* amorphous oxide with a metal composition of In:Ga:Zn = 3:1:2, O atom (bonded to 1 In and 3 Zn; 3.91 Å from the defect) at an O vacancy (charge +2; the missing O was bonded to 2 In and 1 Zn; nearest metals Zn at 2.2 Å, In at 2.6 Å, In at 2.6 Å, Zn at 2.9 Å and In at 3.1 Å): r2SCAN (remark: not checked against measurements; a learned potential made the glass; without the cell's charged background, about 0.2 eV higher per unit of positive charge; with the core hole its sign may differ) initial-state O 1s core-level binding energy shift relative to the O average in the defect-free film 0.27 eV, initial-state O 1s core-level binding energy shift relative to the same atom in the defect-free structure 0.33 eV
* amorphous indium gallium oxide with an atomic In:Ga ratio of 1:5, O atom (bonded to 3 Ga; 3.30 Å from the defect) at an O vacancy holding two H (charge 0; as two H on metals; the missing O was bonded to 3 Ga; nearest metals Ga at 2.0 Å, Ga at 2.1 Å, Ga at 2.5 Å, Ga at 3.4 Å and In at 3.5 Å): r2SCAN (remark: not checked against measurements; a learned potential made the glass; with the core hole its sign may differ) initial-state O 1s core-level binding energy shift relative to the O average in the defect-free film 0.54 eV, initial-state O 1s core-level binding energy shift relative to the same atom in the defect-free structure -0.09 eV
* amorphous In2O3, O atom (bonded to 4 In; 3.39 Å from the defect) at an O vacancy with one H 2.6 Å away (charge -1; as H on metal; the missing O was bonded to 4 In; the metals nearest to the vacant site are In at 1.8 Å, In at 2.1 Å, In at 2.3 Å, In at 3.0 Å and In at 3.9 Å): r2SCAN (remark: not checked against measurements; a learned potential made the glass; it may ionize in a larger cell; metals trap two of the electrons, and in HSE06 such forms are almost never as stable as charge +1; without the cell's charged background, about 0.2 eV higher per unit of positive charge; with the core hole its sign may differ) initial-state O 1s core-level binding energy shift relative to the O average in the defect-free film -0.40 eV, initial-state O 1s core-level binding energy shift relative to the same atom in the defect-free structure -0.24 eV
* amorphous indium zinc oxide with an atomic In:Zn ratio of 1:3, O atom (bonded to 4 Zn; 3.02 Å from the defect) at an O vacancy (charge 0; the missing O was bonded to 2 In and 1 Zn; nearest metals In at 2.0 Å, In at 2.1 Å, Zn at 2.6 Å, Zn at 2.8 Å and Zn at 3.4 Å): r2SCAN (remark: not checked against measurements; a learned potential made the glass; it may ionize in a larger cell; with the core hole its sign may differ) initial-state O 1s core-level binding energy shift relative to the O average in the defect-free film -0.05 eV, initial-state O 1s core-level binding energy shift relative to the same atom in the defect-free structure 0.10 eV
* Ga2O3 in the amorphous phase, O atom (bonded to 3 Ga; 2.77 Å from the defect) at interstitial H (charge -1; as H on metal; nearest metals Ga at 1.6 Å, Ga at 2.0 Å, Ga at 3.1 Å, Ga at 3.6 Å and Ga at 3.6 Å): r2SCAN (remark: not checked against measurements; a learned potential made the glass; usually not the lowest form at this charge; without the cell's charged background, about 0.2 eV higher per unit of positive charge; with the core hole its sign may differ) initial-state O 1s core-level binding energy shift relative to the O average in the defect-free film 0.14 eV, initial-state O 1s core-level binding energy shift relative to the same atom in the defect-free structure -0.39 eV
* amorphous oxide with a metal composition of In:Ga:Zn = 3:2:1, O atom (bonded to 1 In, 1 Ga and 1 Zn; 2.54 Å from the defect) at an O vacancy holding one H (charge +1; as H on metal; the missing O was bonded to 2 In, 1 Ga and 1 Zn; nearest metals Ga at 1.9 Å, Zn at 2.1 Å, In at 2.3 Å, In at 2.7 Å and In at 3.2 Å): r2SCAN (remark: not checked against measurements; a learned potential made the glass; without the cell's charged background, about 0.2 eV higher per unit of positive charge; with the core hole its sign may differ) initial-state O 1s core-level binding energy shift relative to the O average in the defect-free film 0.35 eV, initial-state O 1s core-level binding energy shift relative to the same atom in the defect-free structure 0.05 eV
* amorphous oxide with a metal composition of In:Ga:Zn = 1:4:1, O atom (bonded to 2 Ga and 1 Zn; 3.42 Å from the defect) at an O vacancy holding two H (charge 0; as two H on metals; the missing O was bonded to 2 Ga and 1 Zn; nearest metals Ga at 1.8 Å, Ga at 2.4 Å, Zn at 2.6 Å, Ga at 3.0 Å and Ga at 3.6 Å): r2SCAN (remark: not checked against measurements; a learned potential made the glass; includes a lasting rearrangement of the glass; with the core hole its sign may differ) initial-state O 1s core-level binding energy shift relative to the O average in the defect-free film 0.29 eV, initial-state O 1s core-level binding energy shift relative to the same atom in the defect-free structure -0.12 eV
* amorphous In-Zn oxide (In:Zn = 2:1), O atom (neighbours In at 2.04 Å (which has 6 O), In at 2.08 Å (5 O), In at 2.23 Å (3 O); 2.43 Å from the defect) at an O vacancy with one H 2.8 Å away (charge -1; as H on metal; the missing O was bonded to 3 In; the metals nearest to the vacant site are In at 1.4 Å, Zn at 2.0 Å, Zn at 2.4 Å, In at 2.5 Å and Zn at 3.2 Å): r2SCAN (remark: not checked against measurements; a learned potential made the glass; the structure isn't a minimum in HSE06; it may ionize in a larger cell; metals trap two of the electrons, and in HSE06 such forms are almost never as stable as charge +1; without the cell's charged background, about 0.2 eV higher per unit of positive charge; with the core hole its sign may differ) initial-state O 1s core-level binding energy shift relative to the O average in the defect-free film -0.08 eV, initial-state O 1s core-level binding energy shift relative to the same atom in the defect-free structure -0.50 eV
* amorphous indium gallium oxide with an atomic In:Ga ratio of 2:1, O atom (bonded to 1 In and 2 Ga; 2.71 Å from the defect) at interstitial H (charge -1; as a hydroxyl; nearest metals In at 2.6 Å, In at 2.6 Å, In at 2.6 Å, Ga at 2.8 Å and In at 2.9 Å): r2SCAN (remark: not checked against measurements; a learned potential made the glass; it may ionize in a larger cell; metals trap two of the electrons, and in HSE06 such forms are almost never as stable as charge +1; without the cell's charged background, about 0.2 eV higher per unit of positive charge; with the core hole its sign may differ) initial-state O 1s core-level binding energy shift relative to the O average in the defect-free film -0.41 eV, initial-state O 1s core-level binding energy shift relative to the same atom in the defect-free structure -0.14 eV
* amorphous In-Ga oxide (In:Ga = 1:2), O atom (bonded to 2 In and 1 Ga; 3.49 Å from the defect) at an O vacancy holding one H (charge +1; as H on metal; the missing O was bonded to 1 In and 2 Ga; nearest metals Ga at 1.9 Å, In at 2.3 Å, Ga at 2.5 Å, Ga at 2.8 Å and Ga at 3.5 Å): r2SCAN (remark: not checked against measurements; a learned potential made the glass; without the cell's charged background, about 0.2 eV higher per unit of positive charge; with the core hole its sign may differ) initial-state O 1s core-level binding energy shift relative to the O average in the defect-free film -0.77 eV, initial-state O 1s core-level binding energy shift relative to the same atom in the defect-free structure 0.03 eV
* amorphous oxide with a metal composition of In:Ga:Zn = 1:1:2, O atom (bonded to 1 In, 1 Ga and 1 Zn; 3.41 Å from the defect) at interstitial H (charge -1; as H on metal; nearest metals Zn at 1.6 Å, Ga at 1.7 Å, Ga at 3.5 Å, In at 3.5 Å and In at 3.6 Å): r2SCAN (remark: not checked against measurements; a learned potential made the glass; usually not the lowest form at this charge; without the cell's charged background, about 0.2 eV higher per unit of positive charge; with the core hole its sign may differ) initial-state O 1s core-level binding energy shift relative to the O average in the defect-free film -0.14 eV, initial-state O 1s core-level binding energy shift relative to the same atom in the defect-free structure -0.38 eV
* amorphous gallium zinc oxide with an atomic Ga:Zn ratio of 1:5, O atom (bonded to 4 Zn; 3.13 Å from the defect) at an O vacancy (charge +2; the missing O was bonded to 1 Ga and 3 Zn; nearest metals Zn at 2.3 Å, Zn at 2.4 Å, Zn at 2.5 Å, Ga at 3.1 Å and Zn at 3.4 Å): r2SCAN (remark: not checked against measurements; a learned potential made the glass; includes a lasting rearrangement of the glass; without the cell's charged background, about 0.2 eV higher per unit of positive charge; with the core hole its sign may differ) initial-state O 1s core-level binding energy shift relative to the O average in the defect-free film 0.28 eV, initial-state O 1s core-level binding energy shift relative to the same atom in the defect-free structure 0.26 eV
* amorphous indium zinc oxide with an atomic In:Zn ratio of 1:2, O atom (bonded to 3 Zn; 3.80 Å from the defect) at interstitial H (charge -1; as a hydroxyl; nearest metals Zn at 2.2 Å, Zn at 2.5 Å, Zn at 2.6 Å, In at 2.8 Å and In at 2.9 Å): r2SCAN (remark: not checked against measurements; a learned potential made the glass; it may ionize in a larger cell; metals trap two of the electrons, and in HSE06 such forms are almost never as stable as charge +1; without the cell's charged background, about 0.2 eV higher per unit of positive charge; with the core hole its sign may differ) initial-state O 1s core-level binding energy shift relative to the O average in the defect-free film -0.51 eV, initial-state O 1s core-level binding energy shift relative to the same atom in the defect-free structure -0.11 eV
* amorphous oxide with a metal composition of In:Ga:Zn = 2:1:3, O atom (bonded to 1 In and 2 Ga; 3.40 Å from the defect) at an O vacancy (charge 0; the missing O was bonded to 3 In; nearest metals In at 1.9 Å, In at 2.0 Å, In at 2.6 Å, Ga at 2.7 Å and Ga at 3.2 Å): r2SCAN (remark: not checked against measurements; a learned potential made the glass; with the core hole its sign may differ) initial-state O 1s core-level binding energy shift relative to the O average in the defect-free film -0.07 eV, initial-state O 1s core-level binding energy shift relative to the same atom in the defect-free structure 0.04 eV
* amorphous Ga-Zn oxide (Ga:Zn = 1:2), O atom (bonded to 1 Ga and 3 Zn; 3.67 Å from the defect) at interstitial H (charge -1; as a hydroxyl; nearest metals Zn at 2.4 Å, Zn at 2.5 Å, Zn at 2.6 Å, Zn at 2.6 Å and Ga at 3.2 Å): r2SCAN (remark: not checked against measurements; a learned potential made the glass; metals trap two of the electrons, and in HSE06 such forms are almost never as stable as charge +1; includes a lasting rearrangement of the glass; without the cell's charged background, about 0.2 eV higher per unit of positive charge; with the core hole its sign may differ) initial-state O 1s core-level binding energy shift relative to the O average in the defect-free film 0.44 eV, initial-state O 1s core-level binding energy shift relative to the same atom in the defect-free structure -0.22 eV
* amorphous indium zinc oxide with an atomic In:Zn ratio of 1:1, O atom (bonded to 3 In and 1 Zn; 3.00 Å from the defect) at an O vacancy (charge +2; the missing O was bonded to 2 In and 2 Zn; nearest metals Zn at 2.1 Å, In at 2.3 Å, Zn at 2.5 Å, In at 3.0 Å and In at 3.6 Å): r2SCAN (remark: not checked against measurements; a learned potential made the glass; includes a lasting rearrangement of the glass; without the cell's charged background, about 0.2 eV higher per unit of positive charge; with the core hole its sign may differ) initial-state O 1s core-level binding energy shift relative to the O average in the defect-free film 0.23 eV, initial-state O 1s core-level binding energy shift relative to the same atom in the defect-free structure -0.11 eV